Calculated properties

With revTPSS, we obtain for VRh3 in P63/mmc (remark: doubtful: it includes the strain energy of another functional's geometry) a formation energy of -0.40 eV/atom.
With WC, we obtain for rhombohedral Cs5AgAs2 in R-3m (remark: without LO-TO splitting) a highest phonon wavenumber at q = 0 (without LO–TO splitting) of 209 1/cm.